Calculated properties

Within HSE06@PBE, Ga2SeS (space group P-6m2) (+1% uniaxial strain along [1-100]) is found to have a computed smallest direct gap of 1.717 eV.